First-principles data

Q: What does LAK with a full core hole on r²SCAN geometries give for an O atom (of a hydroxyl; neighbours Ga at 1.88 Å (which has 4 O), Zn at 2.09 Å (5 O), Zn at 2.25 Å (5 O); H at 0.974 Å; 0.97 Å from the defect) at interstitial H (charge +1; as a hydroxyl; nearest metals Ga at 2.4 Å, Zn at 2.5 Å, Zn at 2.7 Å, Zn at 2.8 Å and Ga at 3.0 Å) in amorphous InGaZnO4 (remark: such values missed their lab check; a learned potential made the glass)?
A: The shift of the onset of the O K-edge absorption (relative to the same atom without the defect) is 2.45 eV and the shift of the centroid of the O K-edge absorption (relative to the same atom without the defect) is 0.68 eV.